DFT results

Compound	System	Method	Remark	Result
clean RuAl(110)	ordered monolayer of the carboxylic acid C12H24O2 (R-COOH → RCOO* + ½ H2, R = undecyl), surface density 3.19 molecules per nm², 2 in each cell	rev-vdW-DF2	this kind of calculation missed its lab check; r2SCAN+rVV10's magnetism here may be an artefact; such changes were mostly too negative	Φ_coated − Φ_uncoated -1.16 eV
clean AlN(10-10)	ordered monolayer of the sulfonic acid C6H6O3S (R-SO3H → RSO3* + H*, R = phenyl, H* on a surface anion), surface density 2.59 molecules per nm², 2 in each cell	r2SCAN+rVV10 on rev-vdW-DF2 geometries	this kind of calculation missed its lab check; such changes were mostly too negative	work function change upon coating (vacuum level shift, no band bending) -0.93 eV
hydroxylated wurtzite ZnO(0001), with 5.6 bridging OH per nm²	ordered monolayer of the aminosilane C8H21NSi (O-H* + R-SiMe2(NMe2) → O-SiMe2R* + HNMe2, R = butyl), surface density 2.22 molecules per nm², 2 in each cell	optB88-vdW on rev-vdW-DF2 geometries	this kind of calculation missed its lab check; the polar slab has an unscreened field; such changes were mostly too negative	work function change upon coating (vacuum level shift, no band bending) 0.67 eV
diamond(111) fully terminated by H, one H per top-layer C atom	ordered monolayer of the alkene C8H8 (C-H* + R-CH=CH2 → C-CH2CH2R*, R = phenyl), surface density 4.56 molecules per nm², 2 in each cell	optB88-vdW on rev-vdW-DF2 geometries	this kind of calculation missed its lab check; such changes were mostly too negative	work function change upon coating (vacuum level shift, no band bending) -0.22 eV
bare monoclinic HfO2(001)	ordered monolayer of the alcohol C10H5F17O (R-OH → RO* + H*, R = 1H,1H,2H,2H-perfluorodecyl, H* on a surface anion), 2.53 molecules per nm², 2 per cell	optB88-vdW on rev-vdW-DF2 geometries	this kind of calculation missed its lab check; such changes were mostly too negative; the surface may rebuild to a lower form	work function change upon coating (vacuum level shift, no band bending) -0.85 eV
clean NiAl(110)	ordered monolayer of the sulfonic acid C8H18O3S (R-SO3H → RSO3* + ½ H2, R = octyl), surface density 3.46 molecules per nm², 2 in each cell	BEEF-vdW on rev-vdW-DF2 geometries	this kind of calculation missed its lab check; such changes were mostly too negative	Φ_coated − Φ_uncoated -0.68 eV
clean Pt(111)	ordered monolayer of the phosphonic acid C10H6F17O3P (R-PO(OH)2 → RPO3H* + ½ H2, R = 1H,1H,2H,2H-perfluorodecyl), surface density 2.5 molecules per nm², 1 in each cell	rev-vdW-DF2	this kind of calculation missed its lab check; such changes were mostly too negative	Φ_coated − Φ_uncoated -0.13 eV
clean Au(111)	ordered monolayer of the carboxylic acid C13H23F3O2 (R-COOH → RCOO* + ½ H2, R = 12,12,12-trifluorododecyl), surface density 3.43 molecules per nm², 1 in each cell	BEEF-vdW on rev-vdW-DF2 geometries	this kind of calculation missed its lab check; such changes were mostly too negative; without the herringbone reconstruction	Φ_coated − Φ_uncoated 0.26 eV